Al2 La1 Lu1 O6 (#146) was studied in DD-r2SCANH with spin-orbit coupling, where its DD-r2SCANH minimum direct gap minus fundamental gap equals 0.02 eV.

Within DD-r2SCANH with spin-orbit coupling, AgAuF4 (silver tetrafluoroaurate) (#140) is found to have a DD-r2SCANH minimum direct gap minus fundamental gap of 0.00 eV.

Within DD-r2SCANH, Mg3BN3 (P63/mmc) is found to have a DD-r2SCANH minimum direct gap minus fundamental gap of 0.00 eV.

Within DD-r2SCANH with spin-orbit coupling, Hf(AsO4)Cl (P4/nmm) is found to have a DD-r2SCANH minimum direct gap minus fundamental gap of 0.00 eV.

Within DD-r2SCANH with spin-orbit coupling, rock-salt barium sulfide (#225) is found to have a DD-r2SCANH minimum direct gap minus fundamental gap of 0.10 eV.

K2 Pd1 Te2 (#71) was studied in DD-r2SCANH with spin-orbit coupling, where its DD-r2SCANH minimum direct gap minus fundamental gap equals 0.97 eV.

Within DD-r2SCANH with spin-orbit coupling, CuAlTe2 (copper aluminum ditelluride) (#122) is found to have a DD-r2SCANH minimum direct gap minus fundamental gap of 0.02 eV.

Ga1 Hf1 S3 (#156) was studied in DD-r2SCANH with spin-orbit coupling, where its DD-r2SCANH minimum direct gap minus fundamental gap equals 0.94 eV.

K1 Te2 Y1 (#166) was studied in DD-r2SCANH with spin-orbit coupling, where its DD-r2SCANH minimum direct gap minus fundamental gap equals 1.02 eV.

dolomite-type SrSn(BO3)2 (#148) was studied in DD-r2SCANH with spin-orbit coupling, where its DD-r2SCANH minimum direct gap minus fundamental gap equals 0.52 eV.

SrSO4 (strontium sulfate) (#88) was studied in DD-r2SCANH with spin-orbit coupling, where its DD-r2SCANH minimum direct gap minus fundamental gap equals 0.20 eV.

Ba2 O7 Pb2 Sr1 (#8) was studied in DD-r2SCANH with spin-orbit coupling, where its DD-r2SCANH minimum direct gap minus fundamental gap equals 0.03 eV.